NH₃* → NH₂* + H* step on an Ir(111) slab with 2.5 Me-amd per nm² already adsorbed, 1.61 nm² cell, Me-amd: N,N'-dimethylacetamidinate
functional: r2SCAN+rVV10//rev-vdW-DF2
remark: not checked against measurements
ΔE_rxn (species adsorbed separately): 0.11 eV

wurtzite aluminum nitride (#186), substitutional Hf on the Al site complexed with substitutional Hf on the Al site (Hf_Al–Hf_Al), charge q = 0, electron spin 1, symmetry ≈ Cs
functional: r2SCAN on HSE06 geometries
remark: the ground state is unsure
summed spin population Σρ(Al): 0.34 electrons
summed spin population Σρ(Hf): 1.09 electrons
summed spin population Σρ(N): 0.58 electrons

an O vacancy with added H near the interface of amorphous La2O3 on amorphous SiO2, 1.6 Å into the amorphous SiO2 from interface 1
functional: r2SCAN
remark: one site in one model; shallow levels aren't counted; the passivant doesn't stay bonded at the defect; the defect moves or rebonds away from this site; its depth differs with its charge
preferred charge state for a Fermi level at the valence band top of amorphous La₂O₃: 3 e
stable charge q with the Fermi energy at the amorphous La₂O₃ conduction-band edge: -1 e

anatase cell of 16 TiO₂ units with 1 Y and 1 V occupying Ti positions, lowest-energy config. found, stress σ = 0, s.g. P1, ideal anatase axes a ≤ b
functional: LDA
remark: the same calculation in r2SCAN+rVV10 missed its lab check; the cell is polar, so this may be a frozen ferroelectric's response
frequency of the soft mode polarized along a: 258 cm⁻¹
soft-mode frequency along the b axis: 36 cm⁻¹
polar soft-mode frequency ωSM along c: 323 cm⁻¹
ratio of the soft-mode dielectric strength to the ionic permittivity along a: 0.26
fraction of the b-axis ionic permittivity due to the soft mode: 0.48
soft-mode fraction of the ionic dielectric constant along c: 0.29

O vacancy close to the Ge(110)/GeO₂ interface, 5.2 Å into a-GeO₂ from interface 1, 2 Ge neighbors (EF = E_VBM of Ge, μ set by O₂ molecules)
functional: HSE06
remark: one site in one model; not checked against measurements
E_f (q = +2): 5.21 eV
E_f (q = +1): 4.90 eV
E_f (q = 0): 3.24 eV

hydroxylated monoclinic ZrO₂(-111) surface (4.5 bridging OH/nm²), surface Zr atom (bonded to 6 O, and to F of the adsorbate; 1.6 Å below the adsorbate-free surface's top heavy atom) beside intact adsorbed octafluorocyclobutane, 0.75 nm⁻² coverage
functional: HSE06 ΔSCF on r2SCAN+rVV10 geometries
remark: its lab check passed, but had no case like this; its calibration, in a metal, may not carry over; less sure for a transition metal in a compound
Zr 3d5/2 binding energy (referenced to the vacuum level of the adsorbate-free surface, calibrated to one measured line): 185.90 eV

the second intermediate in the aqueous cleavage of the Si-N bond of Si(OSiH3)2(NH2)-NHSiH3 (a cluster model of silicon oxynitride) by water (helped by NH3), 3 further explicit waters, etchant at 1 mol/L, associative path; at this point: adduct
functional: ωB97M-V/SMD//B3LYP-D4
Si-N WBO (bond to leaving group): 0.77
intrinsic atomic orbital (IAO) charge on the Si center: 1.79 e
IAO charge on the leaving N: -1.17 e

PF3 adsorbed on Al/Rh-terminated RhAl(110) precovered with 4.0 Al(CH3) per nm², 1.01 nm² cell
functional: rev-vdW-DF2
net Bader charge of the adsorbate: -0.14 e
adsorption-induced work function shift Δφ: 0.14 eV
ω_max of the adsorbate (harmonic): 788 cm⁻¹

HfZrO₄ (HZO) (#7), substitutional F on the O site complexed with substitutional Si on the Hf site (F_O–Si_Hf), polar orthorhombic phase, Hf and Zr in alternate (001) planes, charge -1, at a 4-fold site of O, C1 symmetry, atom: the defect's F, with 1 Hf, 2 Zr and 3 O as neighbours
functional: RPBE at r2SCAN's lattice
Einstein frequency along the stiffest axis (all other atoms fixed): 479 cm⁻¹

α-AlF₃(01-12) at its sixfold-coordinated site, reaction AlCl* + F* + HCl(g) → AlCl2* + HF(g) at a top Al atom (originally bonded to 6 F), cell area 1.92 nm²
functional: HSE06-D3(BJ)//r2SCAN+rVV10
remark: not checked against measurements; a state may be metastable
reaction energy ΔE for taking up the ligand: 0.81 eV

amorphous In-Ga-O with In:Ga = 1:2, O atom (bonded to 2 Ga at 1.80 to 1.99 Å), quenched, defect-free, sample ID 5
functional: HSE06 on r2SCAN geometries
remark: such values missed their lab check; a learned potential made the glass
C_Q(¹⁷O): 5.82 MHz

AlOs (#221), K diffusing by the vacancy mechanism, on the Os sublattice, in a pair with one Os vacancy
functional: r2SCAN
remark: not checked against measurements; an upper bound; activation energies built on it missed their lab check
migration energy for three-dimensional diffusion: 3.22 eV
peak energy of the highest impurity–vacancy exchange step, measured from the most strongly bound impurity–vacancy pair: 0.34 eV

SiO₂(101) (α-cristobalite, 4.9 single silanols/nm²), band of the symmetric C-H stretch of CH3 bonded to N (6 modes per cell) at the reacting site after the step Ge-O-H* + Hf(NMe2)4 → Ge-O-Hf(NMe2)3* + HNMe2 (earlier: GeCl4 binds at O-H and loses Cl as HCl, then H2O replaces the grafted group's Cl with OH, releasing HCl (three times)), simulation cell of 1.6 nm²
functional: rev-vdW-DF2
remark: not checked against measurements; the product may have lower forms
IR intensity per cell with the field normal to the surface: 220 km/mol

4H-silicon carbide (#186), substitutional O on the C site complexed with a missing C atom (O_C–v_C), on a hexagonal C lattice site and a quasi-cubic C lattice site, respectively, total spin moment 1 μB in the +1 charge state and 0 μB in the 0 charge state
functional: r2SCAN
remark: this method missed its lab check
charge-state transition level (0/+) referenced to the VBM: 1.32 eV
charge-state transition level (0/+) under the CBM: 1.29 eV

Rh (rhodium) (#225), pair of carbon and oxygen interstitials, supercell of 108 sites, d(C–O) = 4.15 Å, no host neighbors in common, CN(C–Rh) = 6, CN(O–Rh) = 4
functional: PBEsol on rescaled r2SCAN geometries
remark: not checked against measurements; may not be converged with the cell's size
binding energy (positive for attraction): 0.025 eV

B on Si's site with added H near the interface of pseudomorphic Si0.75Ge0.25 on Si(001), 0.7 Å from interface 1 on the Si side
functional: HISS
remark: one site in one model; one charge is only metastable; the passivant doesn't stay bonded at the defect; the same calculation in HSE06 missed its lab check
Fermi level position above the Si₀.₇₅Ge₀.₂₅ VBM where the stable charge state changes between 0 and -1: 2.09 eV
Fermi level position above the Si₀.₇₅Ge₀.₂₅ VBM where the stable charge state changes between 0 and -2: 1.39 eV